Crystal & Symmetry & Case & Method & Result \\
\hline
Co2Ag(10-11) surface & #164 & thickness t = 6.7 Å & r²SCAN & surface energy γ 1.41 J/m² \\
KH2NiPO5 & Pmn21 & (100) surface, 8.3 Å film & HISS & CBM depth below vacuum 2.01 eV \\
CeNi9Si2 & I41/amd & Pt substituting for Ni (12-fold site), 1 in 18 & HSE06 & substitutional energy -0.79 eV \\
AISe & #166 & substitutional Pb on the In site (PbIn), 1 out of 7 & HSE06 & N(E) within ~0.4 eV of EF 0.321 states/eV per atom \\
MnP-type WP & Pnma & - & TM & N(E) within ~0.4 eV of EF 0.447 states/eV per atom \\
InSeF & C2/m & - & PET-MAD-S 1.6+D3(BJ) (machine-learned potential) & wavenumber of the lowest-lying optical phonon at the Brillouin zone centre (negative if imaginary) 61.07 cm^-1 \\
Hf3Rh2In3 & #157 & substitutional Zn on the In site (ZnIn), 1 out of 18 & HSEsol & N(E) within ~0.4 eV of EF 0.342 states/eV per atom \\
Zr7SnNb2C4N6 & P1 & close pair & r²SCAN & N(E) within ~0.4 eV of EF 0.253 states/eV per atom \\